DFT results

* Na2MgSiO4 (Pc, monoclinic): r2SCAN meta-GGA shear modulus 38 GPa, Young's modulus 98 GPa
* V8Sn (R-3, rhombohedral): DFT (PBEsol) shear modulus 54 GPa, Young's modulus 147 GPa
* NaSn4Te5 (Immm, orthorhombic): r2SCAN+rVV10 shear modulus 20 GPa, Young's modulus 52 GPa
* warwickite MgGaO(BO3): r2SCAN+rVV10 shear modulus 83 GPa, Young's modulus 214 GPa